Computed values

Compound  Symmetry  Theory  Density of states at the Fermi level [per eV per atom]
niobium cobalt phosphide (Nb4CoP)  P4/mcc  r2SCAN  0.76
manganese arsenide (MnAs4)  C2/m  r2SCAN  0.35
Y3Pd2Al7 intermetallic  R-3m  r2SCAN  0.44
hafnium molybdenum boride (Hf2MoB2)  Immm  r2SCAN  0.40